Within PBEsol, IrV11 (Immm) (remark: without LO-TO splitting) is found to have a maximum zone-center phonon frequency (no LO-TO splitting) of 303 cm^-1.
Within GFN1-xTB (tight binding), Cu7Au (Fm-3m) is found to have a compression modulus of 82 GPa.
Rh4Fe (R-3m) was studied in PBEsol+SOC, where its average DOS within approximately ±0.2 eV of the Fermi level equals 1.282 states/eV per atom, its largest local spin magnetic moment μ_spin equals 2.559 μ_B and its maximum absolute m_orb over all atomic sites equals 0.074 μ_B.
Within HSE06+D3, C10H6Br2N2O4 (P-1) (pressure: 1 GPa) is found to have a calculated smallest valence-to-conduction band gap at the same k-point of 2.333 eV.
MgFePd6 (P4/mmm) was studied in PBEsol, where its volume per atom equals 14.4 Å³ per atom.
Within GLLB-SC, ZnBa3As2O (P4/mmm) is found to have an electron effective mass m* of 0.48 m0.
Within PBEsol, TiAg2K2S4 (P2) (C222 ordering, 50% unlike pairs) is found to have a relative energy vs. the C222 ordering with 100% heteroatomic pairs of 46.13 meV per atom.
Within PBEsol, SnCaO3 (P4/mbm) is found to have a m_h* (harmonic average over directions) of 0.984 m0 and a median optical excitation energy of 8.001 eV.